Relaxed structures from a DFT study of Fe on Si's site at the 90° Shockley partial in Si (Fd-3m)

They can include metastable forms and reference structures, such as a clean host or a free molecule. Learned potentials proposed many of the starting structures, and made any amorphous part.

The defect in the dipole's cell (FeSi575, charge -2, net moment 2 μB), relaxed in r2SCAN:
576
Lattice="18.8433 -18.9121 -0.0004 21.0148 18.9121 -0.0003 0 0 15.3992" pbc="T T T"
Si 16.432 -13.006 0.03
Si 23.078 -12.996 0.038
Si 18.652 -12.214 0.029
Si 25.253 -12.164 0.035
Si 11.927 -9.847 0.024
Si 7.476 -6.646 0.041
Si 9.708 -5.776 0.039
Si 35.292 2.738 0.047
Si 30.723 3.375 0.038
Si 30.708 5.792 0.046
Si 32.936 6.665 0.034
Si 26.259 9.06 -0.002
Si 28.497 9.867 0.026
Si 15.16 12.161 0.031
Si 21.749 12.212 0.026
Si 17.326 13.006 0.024
Si 23.964 13.002 0.035
Si 20.992 -16.154 0.08
Si 16.504 -15.373 0.059
Si 9.697 -3.36 0.057
Si 31.762 -2.83 0.123
Si 5.058 -2.745 0.088
Si 37.792 -0.402 0.089
Si 35.449 0.358 0.063
Si 8.642 2.887 0.119
Si 4.328 3.564 0.086
Si 17.211 15.362 0.058
Si 23.861 15.362 0.068
Si 19.387 16.167 0.061
Si 4.713 -0.391 0.224
Si 2.453 0.398 0.153
Si 9.097 0.607 0.498
Si 31.132 -0.589 0.617
Si 11.358 0.611 1.461
Si 28.958 -0.664 1.575
Si 15.763 -0.395 1.721
Si 26.401 -3.623 1.839
Si 13.155 -3.467 1.833
Si 19.912 -3.542 1.845
Si 28.601 -2.948 1.83
Si 15.459 -2.739 1.834
Si 22.149 -2.736 1.838
Si 22.417 -0.384 1.795
Si 18.027 0.388 1.78
Si 24.667 0.41 1.755
Si 18.294 2.738 1.831
Si 11.773 2.896 1.796
Si 20.53 3.545 1.843
Si 13.988 3.586 1.818
Si 21.938 -9.857 1.919
Si 15.291 -9.84 1.923
Si 28.52 -9.805 1.876
Si 17.524 -9.056 1.915
Si 24.133 -9.054 1.914
Si 30.74 -6.798 1.878
Si 17.564 -6.692 1.881
Si 24.153 -6.713 1.881
Si 26.354 -5.952 1.864
Si 19.798 -5.901 1.877
Si 13.089 -5.848 1.881
Si 24.974 2.756 1.85
Si 27.269 3.497 1.858
Si 14.053 5.925 1.854
Si 20.637 5.905 1.874
Si 27.337 5.875 1.898
Si 16.26 6.694 1.874
Si 22.87 6.699 1.884
Si 9.685 6.791 1.869
Si 16.281 9.038 1.907
Si 22.901 9.063 1.915
Si 11.905 9.8 1.878
Si 18.474 9.852 1.912
Si 25.132 9.851 1.926
Si 18.432 12.208 1.942
Si 17.66 -16.151 1.986
Si 19.864 -15.361 1.993
Si 13.08 -13.02 1.961
Si 19.77 -13.004 1.958
Si 15.307 -12.212 1.953
Si 21.97 -12.21 1.956
Si 10.814 -9.017 1.95
Si 10.829 -6.611 1.954
Si 32.912 -5.975 1.959
Si 6.317 -5.877 1.969
Si 32.848 -3.639 2.014
Si 6.243 -3.506 1.999
Si 34.973 -2.753 2.005
Si 8.464 -2.641 2.015
Si 1.34 -0.402 2.046
Si 38.916 0.393 2.015
Si 31.933 2.666 2.015
Si 5.43 2.765 2.018
Si 34.156 3.517 1.987
Si 7.562 3.654 2.03
Si 7.505 5.985 1.966
Si 29.595 6.641 1.957
Si 29.608 9.044 1.956
Si 25.106 12.223 1.954
Si 20.628 13.008 1.951
Si 20.513 15.366 1.981
Si 22.712 16.155 1.993
Si 34.544 -0.411 2.119
Si 5.793 0.417 2.164
Si 8.073 -0.304 2.358
Si 32.272 0.33 2.396
Si 12.39 -0.298 3.453
Si 28.012 0.309 3.528
Si 14.686 0.398 3.627
Si 19.097 -0.4 3.718
Si 25.735 -0.4 3.658
Si 21.348 0.407 3.727
Si 15.001 2.743 3.737
Si 10.77 3.747 3.745
Si 18.635 -9.844 3.846
Si 25.223 -9.833 3.843
Si 20.851 -9.052 3.841
Si 27.421 -9.058 3.804
Si 14.169 -9.045 3.845
Si 14.201 -6.663 3.81
Si 20.886 -6.693 3.808
Si 27.425 -6.739 3.791
Si 29.645 -6.061 3.792
Si 16.458 -5.9 3.802
Si 23.099 -5.892 3.802
Si 29.643 -3.757 3.765
Si 16.562 -3.537 3.765
Si 23.202 -3.534 3.773
Si 18.825 -2.752 3.768
Si 25.42 -2.748 3.756
Si 12.033 -2.64 3.751
Si 28.392 2.659 3.77
Si 21.615 2.759 3.771
Si 17.226 3.529 3.76
Si 23.874 3.552 3.778
Si 17.329 5.884 3.792
Si 23.974 5.915 3.81
Si 10.778 6.052 3.783
Si 12.998 6.73 3.784
Si 19.543 6.693 3.803
Si 26.226 6.687 3.823
Si 13.003 9.049 3.803
Si 19.573 9.053 3.831
Si 15.198 9.829 3.835
Si 21.786 9.85 3.842
Si 20.991 -16.154 3.923
Si 16.54 -15.352 3.914
Si 16.447 -12.991 3.882
Si 23.076 -12.998 3.886
Si 18.664 -12.205 3.879
Si 25.252 -12.166 3.885
Si 11.928 -9.844 3.874
Si 7.474 -6.641 3.893
Si 9.708 -5.774 3.889
Si 9.697 -3.358 3.907
Si 5.059 -2.743 3.931
Si 35.341 2.761 3.92
Si 30.724 3.386 3.915
Si 4.327 3.562 3.932
Si 30.712 5.803 3.894
Si 32.945 6.667 3.886
Si 26.255 9.067 3.852
Si 28.494 9.872 3.878
Si 15.167 12.164 3.873
Si 21.751 12.212 3.869
Si 17.338 13.001 3.875
Si 23.965 13.003 3.881
Si 17.236 15.355 3.916
Si 23.863 15.364 3.91
Si 19.41 16.163 3.92
Si 31.768 -2.878 3.957
Si 37.91 -0.393 3.985
Si 2.447 0.398 3.972
Si 35.648 0.401 4.013
Si 8.64 2.887 3.968
Si 4.709 -0.39 4.055
Si 9.092 0.607 4.347
Si 31.321 -0.603 4.399
Si 11.353 0.61 5.312
Si 29.073 -0.617 5.356
Si 15.766 -0.395 5.577
Si 22.43 -0.386 5.648
Si 18.031 0.389 5.643
Si 24.688 0.404 5.609
Si 11.771 2.895 5.646
Si 28.52 -9.807 5.726
Si 30.74 -6.796 5.724
Si 17.564 -6.689 5.733
Si 24.169 -6.696 5.731
Si 19.798 -5.9 5.73
Si 26.374 -5.928 5.713
Si 13.091 -5.846 5.732
Si 26.438 -3.59 5.685
Si 13.156 -3.466 5.684
Si 19.91 -3.54 5.699
Si 28.652 -2.904 5.67
Si 15.461 -2.739 5.686
Si 22.145 -2.736 5.696
Si 18.293 2.74 5.686
Si 24.981 2.753 5.697
Si 20.529 3.545 5.7
Si 27.281 3.488 5.704
Si 13.986 3.586 5.669
Si 14.053 5.925 5.706
Si 20.635 5.905 5.727
Si 27.341 5.87 5.743
Si 16.262 6.689 5.72
Si 22.867 6.701 5.739
Si 9.684 6.789 5.719
Si 16.286 9.031 5.749
Si 11.904 9.8 5.726
Si 17.69 -16.138 5.842
Si 19.886 -15.348 5.845
Si 13.088 -13.011 5.815
Si 19.784 -12.992 5.809
Si 15.316 -12.206 5.804
Si 21.982 -12.2 5.807
Si 15.294 -9.835 5.774
Si 21.947 -9.846 5.77
Si 17.527 -9.053 5.767
Si 10.816 -9.014 5.8
Si 24.144 -9.04 5.764
Si 10.829 -6.609 5.803
Si 32.919 -5.989 5.805
Si 6.313 -5.87 5.819
Si 6.238 -3.5 5.848
Si 34.177 3.528 5.843
Si 7.503 5.982 5.816
Si 29.598 6.642 5.807
Si 29.609 9.047 5.804
Si 22.898 9.066 5.767
Si 18.48 9.846 5.76
Si 25.129 9.855 5.78
Si 18.445 12.2 5.789
Si 25.103 12.227 5.805
Si 20.641 13 5.8
Si 20.538 15.356 5.831
Si 22.731 16.153 5.844
Si 32.859 -3.656 5.857
Si 34.987 -2.761 5.851
Si 8.461 -2.638 5.864
Si 1.409 -0.398 5.904
Si 39.029 0.415 5.881
Si 31.957 2.66 5.873
Si 5.425 2.764 5.868
Si 7.558 3.651 5.88
Si 34.619 -0.41 5.985
Si 5.776 0.414 6.01
Si 8.063 -0.303 6.205
Si 32.343 0.32 6.241
Si 12.387 -0.299 7.301
Si 28.095 0.317 7.367
Si 25.797 -0.393 7.501
Si 14.681 0.398 7.476
Si 27.431 -6.732 7.641
Si 29.65 -6.053 7.639
Si 29.66 -3.747 7.614
Si 16.565 -3.534 7.618
Si 23.221 -3.526 7.622
Si 18.831 -2.749 7.624
Si 25.444 -2.736 7.605
Si 12.031 -2.64 7.6
Si 19.119 -0.4 7.576
Si 21.384 0.403 7.592
Si 14.999 2.743 7.587
Si 28.412 2.668 7.621
Si 21.624 2.758 7.623
Si 17.222 3.534 7.612
Si 23.886 3.544 7.632
Si 10.768 3.748 7.595
Si 17.327 5.89 7.645
Si 10.778 6.053 7.634
Si 12.996 6.735 7.636
Si 16.459 -12.981 7.734
Si 23.079 -12.994 7.739
Si 18.674 -12.197 7.73
Si 25.254 -12.162 7.736
Si 11.932 -9.838 7.724
Si 18.643 -9.837 7.697
Si 25.227 -9.828 7.693
Si 27.424 -9.052 7.654
Si 14.173 -9.04 7.696
Si 20.858 -9.045 7.691
Si 14.204 -6.659 7.662
Si 20.895 -6.687 7.658
Si 7.472 -6.637 7.738
Si 16.461 -5.897 7.655
Si 23.11 -5.883 7.653
Si 9.706 -5.772 7.738
Si 30.722 5.813 7.742
Si 23.978 5.909 7.66
Si 19.541 6.694 7.654
Si 26.231 6.679 7.674
Si 32.954 6.676 7.739
Si 13.001 9.056 7.655
Si 19.573 9.053 7.683
Si 26.257 9.063 7.701
Si 15.205 9.812 7.677
Si 21.786 9.852 7.696
Si 28.492 9.878 7.723
Si 15.184 12.14 7.709
Si 21.752 12.213 7.726
Si 17.351 12.989 7.719
Si 23.965 13.004 7.736
Si 20.995 -16.152 7.781
Si 16.559 -15.341 7.766
Si 9.695 -3.356 7.756
Si 31.798 -2.906 7.804
Si 5.06 -2.742 7.788
Si 37.993 -0.391 7.812
Si 35.77 0.421 7.824
Si 35.366 2.77 7.772
Si 8.639 2.887 7.818
Si 30.741 3.397 7.765
Si 4.33 3.565 7.786
Si 17.259 15.341 7.753
Si 23.865 15.364 7.769
Si 19.43 16.158 7.76
Si 4.716 -0.388 7.922
Si 2.458 0.401 7.851
Si 31.368 -0.632 8.23
Si 9.09 0.606 8.194
Si 29.144 -0.597 9.229
Si 11.352 0.609 9.161
Si 15.762 -0.394 9.422
Si 26.46 -3.576 9.536
Si 13.154 -3.465 9.533
Si 28.675 -2.879 9.517
Si 15.458 -2.738 9.535
Si 22.494 -0.385 9.511
Si 18.024 0.391 9.484
Si 24.788 0.394 9.49
Si 18.294 2.741 9.533
Si 11.77 2.894 9.495
Si 20.53 3.547 9.547
Si 13.985 3.586 9.518
Si 15.301 -9.828 9.625
Si 21.951 -9.843 9.621
Si 28.521 -9.8 9.577
Si 10.815 -9.01 9.649
Si 17.533 -9.047 9.618
Si 24.148 -9.034 9.615
Si 30.741 -6.777 9.58
Si 17.572 -6.684 9.584
Si 24.179 -6.689 9.582
Si 32.941 -6.027 9.639
Si 19.808 -5.894 9.581
Si 26.385 -5.916 9.563
Si 13.089 -5.845 9.581
Si 19.927 -3.535 9.551
Si 22.17 -2.73 9.55
Si 25.002 2.749 9.55
Si 27.299 3.477 9.564
Si 14.052 5.925 9.554
Si 20.636 5.907 9.577
Si 27.349 5.863 9.594
Si 16.259 6.695 9.574
Si 22.869 6.7 9.587
Si 29.596 6.66 9.648
Si 9.685 6.794 9.57
Si 16.281 9.039 9.608
Si 22.9 9.064 9.617
Si 29.607 9.057 9.645
Si 11.902 9.815 9.58
Si 18.478 9.845 9.612
Si 25.131 9.852 9.629
Si 18.441 12.197 9.645
Si 17.68 -16.143 9.704
Si 19.88 -15.351 9.701
Si 13.102 -13.001 9.667
Si 19.782 -12.993 9.663
Si 15.325 -12.198 9.655
Si 21.982 -12.198 9.659
Si 10.829 -6.606 9.652
Si 6.315 -5.875 9.671
Si 32.908 -3.711 9.674
Si 6.241 -3.503 9.702
Si 35.017 -2.773 9.679
Si 8.462 -2.639 9.716
Si 31.981 2.695 9.718
Si 5.429 2.767 9.722
Si 34.197 3.54 9.695
Si 7.561 3.655 9.731
Si 7.506 5.987 9.668
Si 25.104 12.224 9.657
Si 20.635 13.003 9.656
Si 20.527 15.36 9.692
Si 22.722 16.155 9.702
Si 1.388 -0.398 9.777
Si 34.766 -0.405 9.756
Si 38.993 0.406 9.771
Si 5.786 0.417 9.871
Si 32.555 0.377 9.919
Si 8.07 -0.303 10.059
Si 12.388 -0.299 11.15
Si 14.682 0.399 11.324
Si 19.109 -0.399 11.41
Si 25.928 -0.399 11.395
Si 28.315 0.279 11.355
Si 21.367 0.406 11.415
Si 15 2.744 11.435
Si 10.77 3.747 11.444
Si 18.641 -9.841 11.547
Si 25.234 -9.818 11.544
Si 14.172 -9.038 11.545
Si 20.858 -9.045 11.542
Si 27.432 -9.035 11.504
Si 14.204 -6.659 11.51
Si 20.902 -6.685 11.509
Si 27.447 -6.708 11.493
Si 29.661 -6 11.496
Si 16.46 -5.896 11.502
Si 23.12 -5.878 11.505
Si 29.676 -3.676 11.485
Si 16.564 -3.534 11.464
Si 23.246 -3.52 11.476
Si 18.827 -2.749 11.466
Si 25.479 -2.727 11.468
Si 12.032 -2.64 11.451
Si 28.45 2.66 11.475
Si 21.625 2.758 11.467
Si 17.223 3.534 11.46
Si 23.887 3.545 11.475
Si 17.327 5.89 11.495
Si 23.979 5.91 11.507
Si 10.778 6.052 11.482
Si 12.997 6.732 11.483
Si 19.541 6.696 11.505
Si 26.234 6.677 11.521
Si 13 9.052 11.501
Si 19.571 9.055 11.536
Si 26.259 9.06 11.55
Si 15.198 9.826 11.54
Si 21.785 9.851 11.545
Si 20.996 -16.151 11.634
Si 16.53 -15.357 11.622
Si 16.447 -12.993 11.588
Si 23.082 -12.99 11.59
Si 18.664 -12.203 11.582
Si 25.257 -12.155 11.586
Si 11.933 -9.835 11.572
Si 7.475 -6.643 11.592
Si 9.707 -5.774 11.589
Si 9.696 -3.358 11.607
Si 31.859 -2.929 11.59
Si 5.059 -2.744 11.639
Si 35.331 2.746 11.645
Si 30.745 3.433 11.615
Si 4.332 3.568 11.637
Si 30.72 5.829 11.568
Si 32.95 6.683 11.583
Si 28.496 9.87 11.577
Si 15.166 12.159 11.587
Si 21.75 12.212 11.577
Si 17.34 12.989 11.573
Si 23.964 13.003 11.586
Si 17.233 15.336 11.615
Si 23.862 15.363 11.621
Si 19.404 16.159 11.623
Si 37.908 -0.396 11.704
Si 2.456 0.401 11.71
Si 8.64 2.887 11.668
Si 4.715 -0.39 11.775
Si 35.641 0.377 11.761
Si 31.92 -0.624 11.925
Si 9.093 0.607 12.047
Si 11.355 0.611 13.009
Si 29.441 -0.496 13.332
Si 15.764 -0.394 13.269
Si 22.451 -0.386 13.328
Si 18.027 0.391 13.329
Si 24.72 0.396 13.28
Si 11.772 2.896 13.345
Si 28.517 -9.807 13.425
Si 30.728 -6.796 13.422
Si 17.564 -6.692 13.431
Si 24.196 -6.672 13.432
Si 19.799 -5.9 13.426
Si 26.408 -5.883 13.417
Si 13.089 -5.847 13.431
Si 13.155 -3.467 13.382
Si 19.916 -3.54 13.393
Si 26.523 -3.532 13.396
Si 28.748 -2.781 13.418
Si 15.459 -2.739 13.383
Si 22.154 -2.735 13.387
Si 18.294 2.741 13.381
Si 24.996 2.746 13.391
Si 20.531 3.547 13.393
Si 27.298 3.473 13.403
Si 13.987 3.587 13.367
Si 14.053 5.925 13.404
Si 20.637 5.906 13.425
Si 27.349 5.858 13.44
Si 16.259 6.695 13.424
Si 22.869 6.7 13.434
Si 9.683 6.789 13.418
Si 11.898 9.801 13.423
Si 17.675 -16.146 13.55
Si 19.875 -15.351 13.55
Si 13.068 -13.032 13.511
Si 19.781 -12.994 13.511
Si 15.296 -12.217 13.503
Si 21.982 -12.195 13.508
Si 15.289 -9.843 13.473
Si 21.956 -9.838 13.47
Si 17.522 -9.056 13.466
Si 10.815 -9.015 13.5
Si 24.155 -9.023 13.464
Si 10.829 -6.611 13.503
Si 32.901 -5.991 13.517
Si 6.316 -5.876 13.521
Si 34.961 -2.763 13.526
Si 34.266 -0.482 13.519
Si 31.882 2.574 13.527
Si 34.093 3.502 13.534
Si 7.504 5.983 13.516
Si 29.604 6.636 13.502
Si 16.281 9.038 13.46
Si 29.611 9.04 13.501
Si 22.9 9.064 13.466
Si 18.475 9.85 13.465
Si 25.131 9.852 13.477
Si 18.434 12.205 13.499
Si 25.105 12.223 13.506
Si 20.631 13.002 13.506
Si 20.519 15.358 13.541
Si 32.838 -3.661 13.581
Si 6.241 -3.505 13.552
Si 8.463 -2.64 13.566
Si 1.375 -0.402 13.628
Si 38.975 0.402 13.62
Si 5.429 2.764 13.571
Si 7.561 3.652 13.581
Si 22.716 16.152 13.551
Si 5.787 0.415 13.722
Si 8.071 -0.304 13.91
Fe 31.756 0.233 13.937
Si 12.389 -0.299 14.999
Si 28.011 0.313 15.099
Si 25.736 -0.391 15.216
Si 14.684 0.398 15.172
Si 27.431 -6.733 15.342
Si 29.65 -6.06 15.346
Si 23.104 -5.889 15.349
Si 29.662 -3.757 15.335
Si 16.562 -3.537 15.313
Si 23.217 -3.533 15.314
Si 18.827 -2.751 15.314
Si 25.437 -2.739 15.301
Si 12.033 -2.641 15.3
Si 19.107 -0.401 15.258
Si 21.364 0.405 15.26
Si 15.001 2.743 15.285
Si 28.392 2.657 15.345
Si 21.622 2.758 15.314
Si 17.224 3.532 15.309
Si 23.883 3.544 15.318
Si 10.771 3.748 15.294
Si 17.328 5.889 15.344
Si 10.778 6.053 15.332
Si 12.997 6.733 15.332
Si 12.999 9.053 15.35
Si 18.632 -9.851 15.394
Si 25.226 -9.829 15.392
Si 20.849 -9.055 15.389
Si 27.422 -9.054 15.352
Si 14.167 -9.046 15.394
Si 14.201 -6.664 15.36
Si 20.889 -6.695 15.355
Si 16.458 -5.9 15.351
Si 23.979 5.909 15.354
Si 19.542 6.695 15.353
Si 26.233 6.678 15.366
Si 19.571 9.054 15.385
Si 15.195 9.828 15.388
Si 21.785 9.851 15.394
